Calculated properties

formula, space group, system, method, remark, result
Al2 As2 In1 Sb1, "P3m1, trigonal", "neutral antimony monovacancy (next to 4 In), 48-atom simulation cell", r2SCAN, -, average displacement of first-nearest-neighbor atoms away from the defect site -0.560 Å; maximum host-atom displacement Δr_max 0.968 Å
La3 N6 Ta2(101) slab, "I4/mmm, tetragonal", 11.9 Å thick, PBEsol, -, surface energy 1.35 J/m^2
Co1 I1 Te1, "C2/m, monoclinic", "atomically thin sheet, 1L", r²SCAN+rVV10, -, conduction band minimum below the vacuum level 4.22 eV
Al3 Ba1 Zn1, "I4mm, tetragonal", "neutral native aluminum interstitial, supercell size: 45 atoms, reference: pure elements", SOGGA11, doubtful: it includes the strain energy of another functional's geometry, E_form 1.77 eV